Simulation summary

columbite-type MgNb2O6(110) surface by r2SCAN → surface energy 1.1 J/m2
V3Cr2B6 (Cmmm) by a learned potential, at 300 K with vibrations, on a structure that the potential relaxed and DFT didn't → volume at 300 K with vibrations by a learned potential 8.50 Å³ per atom